Simulation summary

Calculations on LuVO₃ perovskite with r2SCAN+U yield a G of 95 GPa and a Young's modulus (Y) of 248 GPa. With r2SCAN+rVV10, we obtain for tetragonal Ba₂N (I4/mcm) a G of 7 GPa and a Young's modulus (Y) of 17 GPa. Calculations on Bi6CdTe4 (P3m1) with r2SCAN+rVV10 yield a G of 16 GPa and a Young's modulus (Y) of 41 GPa. Calculations on Ti4MoCN4 (I4/mmm) with DFT-PBEsol yield a G of 200 GPa and a Young's modulus (Y) of 495 GPa. Calculations on tetragonal Na₂BaO (I4/mmm) with DFT-r2SCAN yield a G of 12 GPa and a Young's modulus (Y) of 30 GPa. Calculations on RbScF3 (R-3m) with DFT-r2SCAN yield a G of 29 GPa and a Young's modulus (Y) of 77 GPa. Calculations on trigonal Pt₃As₂Se₉ (P31m) with r2SCAN+D4 yield a G of 19 GPa and a Young's modulus (Y) of 47 GPa. With r2SCAN+rVV10, we obtain for triclinic Tl₅VO₅ (P1) a G of 9 GPa and a Young's modulus (Y) of 24 GPa. Calculations on rhombohedral MgHBr (R3̄m) with r2SCAN+rVV10 yield a G of 4 GPa and a Young's modulus (Y) of 11 GPa. Calculations on monoclinic ordered PbSn₀.₅Ge₀.₅Te₂ (Cm) with r2SCAN+rVV10 yield a G of 21 GPa and a Young's modulus (Y) of 52 GPa. Calculations on orthorhombic VO₂Cl (Pnma) with r2SCAN+rVV10 yield a G of 18 GPa and a Young's modulus (Y) of 43 GPa. With DFT-r2SCAN, we obtain for trigonal LiTi₈C₇O₂ (P3̄m1) a G of 148 GPa and a Young's modulus (Y) of 362 GPa. Calculations on TlSe (I4/mmm) with DFT-r2SCAN yield a G of 15 GPa and a Young's modulus (Y) of 40 GPa. Calculations on hexagonal ordered In₀.₅Ga₀.₅S (P6₃mc) with r2SCAN+rVV10 yield a G of 20 GPa and a Young's modulus (Y) of 49 GPa. Calculations on Cr2TiV2O10 (Pc) with r2SCAN+U yield a G of 94 GPa and a Young's modulus (Y) of 241 GPa. Calculations on monoclinic InSi₄P (C2) with DFT-r2SCAN yield a G of 40 GPa and a Young's modulus (Y) of 100 GPa. Calculations on triclinic ordered W₀.₅Mo₀.₅O₃ (P1̄) with r2SCAN+U yield a G of 47 GPa and a Young's modulus (Y) of 100 GPa. Calculations on cubic KSrGeNbO₆ (F4̄3m) with DFT-r2SCAN yield a G of 124 GPa and a Young's modulus (Y) of 306 GPa. Calculations on orthorhombic KCaHF₂ (Pnma) with DFT-r2SCAN yield a G of 21 GPa and a Young's modulus (Y) of 54 GPa. Calculations on triclinic Mg₂Fe₃Si₃N₈ (P1) with DFT-r2SCAN yield a G of 89 GPa and a Young's modulus (Y) of 231 GPa. With DFT-r2SCAN, we obtain for Sr3LaTi4N8 (P21/m) a G of 57 GPa and a Young's modulus (Y) of 150 GPa. Calculations on tetragonal Zn₄Ge₃Se₁₀ (I4̄2d) with r2SCAN+rVV10 yield a G of 25 GPa and a Young's modulus (Y) of 63 GPa. Calculations on hexagonal Cu₃Sc₂AlO₆ (P6₃/mcm) with r2SCAN+U yield a G of 56 GPa and a Young's modulus (Y) of 150 GPa. Calculations on monoclinic Na₂AgAuSe₂ (C2/m) with DFT-r2SCAN yield a G of 7 GPa and a Young's modulus (Y) of 19 GPa.